gas-phase reaction Al(N(CH3)2)2Cp → AlH(N(CH3)2)Cp + CH3NCH2
functional: RPBE//PBE0-D3(BJ)
remark: the same calculation in ωB97M-V missed its lab check on main-group barriers
activation enthalpy at 298 K (one step): 145.4 kJ/mol

an isolated pair of neutral Ti and Co atoms, lowest electronic state found, the interaction energy over the bare nuclei's repulsion
functional: scalar-relativistic r²SCAN
remark: not checked against measurements; r2SCAN's free Ti atom has a configuration that isn't the lowest in CCSD(T); r2SCAN's free Co atom has a configuration that isn't the lowest in CCSD(T)
screening function (0.8 Å apart): 0.0148
screening function (0.9 Å apart): 0.00959
screening function (1 Å apart): 0.00608
screening function (1.1 Å apart): 0.00365
screening function (1.2 Å apart): 0.00200
screening function (1.3 Å apart): 0.000908

antipolar orthorhombic (Pbca) Hf0.5Zr0.5O2 doped with 6.25 cat.% Ga, charge-compensated by oxygen vacancies on 1.56% of the O sites, epitaxial constraint: polar phase (111), biaxial strain +2%, orientation of lowest energy for this phase, 1 SQS, Hf15Zr15Ga2O63
functional: r²SCAN+rVV10
remark: not checked against measurements
computed band gap (counting any defect levels): 4.25 eV

rutile cell of 8 TiO2 formula units with 2 Ti replaced with Nd and 1 O atom removed, space group P1, fully optimized lattice, most stable atomic arrangement found
functional: r²SCAN+rVV10
remark: not checked against measurements; the rutile cell is partly reconstructed; 4f levels left out
share of O in the valence band edge: 0.97
share of Ti in the conduction band edge: 0.89
share of O in the conduction band edge: 0.10

gaseous CoOF2, name: difluorooxocobalt
functional: r²SCAN-D4//ωB97X-D3(BJ)
remark: the doublet is spin-contaminated, so the true gap may differ much
electronic energy of the doublet relative to the quartet: 0.76 eV

HCl/α-Al2O3(0001) adsorption system (5.1 molecules nm⁻², initially clean surface), reaction HCl(g) → HCl(surface, split or whole), lateral cell area of 1.37 nm²
functional: HSE06//r²SCAN+rVV10
remark: not checked against measurements
mean reaction energy (from zero up to this coverage): -1.83 eV
mean reaction energy (from 2.9 per nm² up to this coverage): -1.66 eV

bare Co(0001) surface, O atom (bonded to H and C, and to Co of the surface) of intact adsorbed iPrOH, surface coverage 1.19 nm⁻²
functional: r²SCAN ΔSCF on r²SCAN+rVV10 geometries
remark: not checked against measurements
initial-state part of the O 1s shift (relative to O bonded to H and C in gaseous iPrOH, after adding the adsorbate-free surface's work function): 2.28 eV

the gas-phase dissociation GaCl(NMe2)2 → GaCl(NMe2) + NMe2
functional: B2GP-PLYP-D3(BJ)//ωB97X-D3(BJ)
remark: not checked against measurements
bond dissociation energy at 0 K: 3.16 eV

amorphous InGaZnO4 of low density (4.75 g/cm³), Ga atom (neighbours O at 1.81, 1.87 and 1.87 Å; H at 1.61 Å; nearest metal Zn at 3.03 Å; 1.61 Å from the defect) at an O vacancy holding one H (charge -1; as H on metal; the missing O was bonded to 2 Ga and 1 Zn; nearest metals Zn at 1.7 Å, Ga at 1.7 Å, Ga at 2.9 Å, Ga at 3.5 Å and In at 3.8 Å)
functional: HSE06 on r²SCAN geometries
remark: such values missed their lab check; a learned potential made the glass; metals trap two of the electrons, and in HSE06 such forms are almost never as stable as charge +1
quadrupole coupling C_Q of ⁷¹Ga: 11.0 MHz
field-gradient asymmetry η: 0.88

N2H4 adsorbed on a freestanding graphene sheet, adsorbed without dissociation, 0.77/nm²
functional: r²SCAN+rVV10
net Bader charge on the adsorbate: 0.00 e
work function change on adsorption: 0.23 eV

Mn adatom on substrate-free graphene with a 5/7-ring tilt grain boundary of misorientation 21.8°, transition state for permeation through the layer
functional: r²SCAN+rVV10
remark: the spin state depends on the k-mesh
Hirshfeld moment of Mn: 3.13 μB
net spin moment: 3.14 μB

gas-phase dissociative ionization e⁻ + tmeda → (CH3)2NCH2CH2⁺ (rearranged) + NMe2 + 2 e⁻, parent molecule: tetramethylethylenediamine
functional: B2GP-PLYP-D3(BJ)//ωB97X-D3(BJ)
remark: this method's mean absolute error is over its lab check's limit
thermochemical threshold energy at 0 K: 7.83 eV

gaseous SiHMe, name: hydrido(methyl)silicon
functional: B2GP-PLYP-D3(BJ)//ωB97X-D3(BJ)
adiabatic electron affinity: 0.67 eV

a-InGaZnO (In:Ga:Zn = 1:1:2), Zn atom (neighbours O at 1.92, 1.94, 2.11, 2.14 and 2.26 Å; nearest metal Zn at 2.77 Å; 3.85 Å from the defect) at interstitial H (charge 0; as H on metal; nearest metals Zn at 1.7 Å, Zn at 1.7 Å, Ga at 2.7 Å, Zn at 3.1 Å and In at 3.2 Å)
functional: HSE06 on r²SCAN geometries
remark: a learned potential made the glass; the structure isn't a minimum in HSE06; the isotropic part lacks core polarization; this form is never the stable one in HSE06
isotropic ⁶⁷Zn hyperfine coupling: -6.4 MHz
principal ⁶⁷Zn hyperfine value (smallest in size): -4.9 MHz
principal ⁶⁷Zn hyperfine value (middle in size): -6.9 MHz
principal ⁶⁷Zn hyperfine value (largest in size): -7.5 MHz

t-HfO2 (001) slab in vacuum (P42/nmc, 6 cation layers), HCl adsorbed on both surfaces at 2 per 25 Å² each, indexed to lattice parameters 3.6, 3.6 and 5.2 Å
functional: r²SCAN+rVV10
remark: not checked against measurements
surface stress along the cell's 5.04 Å edge (positive if tensile): -4.35 N/m
surface stress perpendicular to the cell's 5.04 Å edge (positive if tensile): -4.35 N/m
magnitude of the shear surface stress along the cell's 5.04 Å edge: 0.60 N/m

polar orthorhombic (Pca21) Hf0.5Zr0.5O2 with Gd on 12.5% of the cation sites and compensating vacancies on 3.12% of the O sites, (001) film at +2% biaxial strain, one quasi-random Hf14Zr14Gd4O62 cell
functional: PBEsol
remark: not checked against measurements
lattice constant a: 5.362 Å
lattice constant b: 5.182 Å
lattice constant c: 5.066 Å